Simulation summary

PBEsol on r2SCAN+rVV10 geometries run on anatase TiO2 with 1 Zn for Ti and 2 Ta for Ti in 8 formula units, lowest arrangement found, stress-free, space group Cm, the ideal anatase cell's axes a ≤ b (remark: not checked against measurements) finished: a-axis Born effective charge averaged over the Zn atoms = 2.63 e, average Born effective charge of Zn along the b axis = 2.62 e, mean Born effective charge Z*cc of Zn = 2.81 e, a-axis Born effective charge averaged over the O atoms = -3.07 e, average Born effective charge of O along the b axis = -3.06 e, mean Born effective charge Z*cc of O = -2.67 e